First-principles data

Task: estimate the DFT (LDA) result for Zr3Te2S (R32) (biaxial ε∥ = +1.6%, (0001) plane).
Answer: strain energy per atom 5.637 meV per atom and half-trace of the in-plane stress tensor (compression negative) 2.605 GPa

Task: estimate the MACE-MPA-0 (machine-learned potential) result for Hf2Zr2C3N (R3m) (uniaxial strain ∥ [0001]: +3%, transverse dimensions constant).
Answer: strain energy per atom 16.77 meV per atom and longitudinal stress in uniaxial tension (+) or compression (−) 13.60 GPa